| crystal | functional | formation energy [eV/atom] | lab value |
|---|---|---|---|
| 3C-GaP | PBEsol | -0.41 | formation enthalpy -101 kJ/mol |